{"compound": "a-SiO2 (4.1 F/nm²)", "system": "etch step (*O)SiF3 + H2O(g) → *OH + SiF3(OH)(g) (H2O breaking the last Si-O back bond; once the site has reacted with 1 HF), at the Si that starts bonded to F at 1.56, F at 1.57, F at 1.57 and O at 1.61 Å, whose 1.61 Å bond breaks, 1.45 nm² cell", "method": "r²SCAN+rVV10", "remark": "one edge is a state of the slab's back; one patch of a glass that a learned potential made; one site of one small amorphous model; the surface is metastable, as it has a lower form", "slab LUMO energy vs. vacuum after reaction, with any gas-phase product removed [eV]": -1.95}
{"compound": "amorphous In-Ga mixed oxide with a molar In-to-Ga ratio of 1:5", "system": "O atom (neighbours Ga at 1.87 Å (which has 4 O), Ga at 1.93 Å (4 O), Ga at 2.01 Å (4 O); 1.69 Å from the defect) at an O vacancy (charge +2; the missing O was bonded to 3 Ga; nearest metals Ga at 1.7 Å, Ga at 2.1 Å, Ga at 2.2 Å, Ga at 2.4 Å and Ga at 3.2 Å)", "method": "HSE06 on r²SCAN geometries", "remark": "such values missed their lab check; a learned potential made the glass", "C_Q (e²qQ/h) of ¹⁷O [MHz]": 6.14, "asymmetry parameter η of the electric field gradient tensor": 0.23}